At the r2SCAN meta-GGA level, an isolated 1.78 nm thick (111) slab of Ir (space group Fm-3m, no. 225) (8 atomic layers, with 7.8 N atoms/nm² adsorbed in an ordered layer on the top face, 300 K, current along [1-21]) (remark: not checked against measurements; the adsorbed layer is unstable against desorbing as molecules) shows a ballistic conductance per unit width of 33.7 G₀/nm, a specific ballistic conductance Gb/A of 1.47 ×10¹⁵ S/m², a ratio of ballistic conductance per cross-sectional area to that of the bulk of 0.738, a relative conductivity σ/σ_bulk (constant-τ approximation, same τ for both) of 0.550 and a fraction of the adsorbate-free film's ballistic conductance along the same lattice direction of 0.873.
At the RPBE on rescaled r²SCAN geometries level, a free-standing 0.63 nm thick (110) film of RhAl (space group Pm-3m) (3 atomic layers, with 8 O atoms/nm² adsorbed in an ordered layer on the top face, 300 K, current along [001]) (remark: not checked against measurements) shows a G_ball/W (ΔEF = -0.2 eV) of 6.16 G₀/nm, a G_ball/W (ΔEF = -0.1 eV) of 5.63 G₀/nm, a G_ball/W (ΔEF = +0.1 eV) of 5.59 G₀/nm and a G_ball/W (ΔEF = +0.2 eV) of 5.78 G₀/nm.
According to PBEsol on rescaled r²SCAN geometries, a free-standing 0.63 nm thick (100) film of Mo (space group Im-3m) (4 atomic layers, with 10.1 N atoms/nm² adsorbed in an ordered layer on the top face, 300 K, current along [011]) (remark: not checked against measurements; functionals differ widely on its moments) has a G_ball/W (ΔEF = -0.2 eV) of 8.43 G₀/nm, a G_ball/W (ΔEF = -0.1 eV) of 9.50 G₀/nm, a G_ball/W (ΔEF = +0.1 eV) of 10.8 G₀/nm and a G_ball/W (ΔEF = +0.2 eV) of 10.7 G₀/nm.
At the RPBE on rescaled r²SCAN geometries level, an isolated 1.77 nm thick (001) slab of NbAs (space group I4_1md, no. 109) (12 atomic layers, unlike faces with the top one Nb-terminated, with 8.3 O atoms/nm² adsorbed in an ordered layer on the top face, 300 K, current along the less conductive in-plane <100> axis) (remark: not checked against measurements) shows a G_ball/W (ΔEF = -0.2 eV) of 7.03 G₀/nm, a G_ball/W (ΔEF = -0.1 eV) of 6.26 G₀/nm, a G_ball/W (ΔEF = +0.1 eV) of 4.74 G₀/nm and a G_ball/W (ΔEF = +0.2 eV) of 5.44 G₀/nm.
At the r2SCAN meta-GGA level, a free-standing 0.75 nm thick (100) film of RuAl (space group Pm-3m) (5 atomic layers, both faces Al-terminated, with 5.6 N atoms/nm² adsorbed in an ordered layer on the top face, 300 K, current along [010]) (remark: not checked against measurements; the adsorbed layer is unstable against desorbing as molecules) shows a G_ball/W (ΔEF = -0.2 eV) of 7.55 G₀/nm, a G_ball/W (ΔEF = -0.1 eV) of 6.99 G₀/nm, a G_ball/W (ΔEF = +0.1 eV) of 6.05 G₀/nm and a G_ball/W (ΔEF = +0.2 eV) of 5.54 G₀/nm.
At the RPBE on rescaled r²SCAN geometries level, an isolated 1.21 nm thick (110) slab of Rh (space group Fm-3m, no. 225) (9 atomic layers, with 9.8 Cl atoms/nm² adsorbed in an ordered layer on the top face, 300 K, current along [1-10]) (remark: not checked against measurements; functionals differ widely on its moments; the adsorbed atoms are so close that they probably repel and overlap) shows a G_ball/W (ΔEF = -0.2 eV) of 23.5 G₀/nm, a G_ball/W (ΔEF = -0.1 eV) of 22.9 G₀/nm, a G_ball/W (ΔEF = +0.1 eV) of 25.5 G₀/nm and a G_ball/W (ΔEF = +0.2 eV) of 25.7 G₀/nm.
According to RPBE on rescaled r²SCAN geometries, an isolated 1.71 nm thick (0001) slab of Ru (space group P6_3/mmc, no. 194) (8 atomic layers, with 7.9 F atoms/nm² adsorbed in an ordered layer on the top face, 300 K, current along [11-20]) (remark: not checked against measurements) has a G_ball/W (ΔEF = -0.2 eV) of 27.6 G₀/nm, a G_ball/W (ΔEF = -0.1 eV) of 28.4 G₀/nm, a G_ball/W (ΔEF = +0.1 eV) of 28.9 G₀/nm and a G_ball/W (ΔEF = +0.2 eV) of 30.8 G₀/nm.
According to r2SCAN meta-GGA, an isolated 3.03 nm thick (110) slab of Cu (space group Fm-3m, no. 225) (24 atomic layers, 300 K, current along [1-10]) (remark: not checked against measurements) has a ballistic conductance per unit width of 44.6 G₀/nm, a specific ballistic conductance Gb/A of 1.14 ×10¹⁵ S/m², a ratio of ballistic conductance per cross-sectional area to that of the bulk of 0.970 and a relative conductivity σ/σ_bulk (constant-τ approximation, same τ for both) of 0.920.